corundum-type In₂S₃ by DFT-r2SCAN => r2SCAN high-frequency relative permittivity 7.80; vs measured: In2S3 (β, I41/amd): electronic permittivity = 6.5 (300 K, n-type)
CsGaH₃ in P1̄ by DFT-r2SCAN => r2SCAN high-frequency relative permittivity 3.15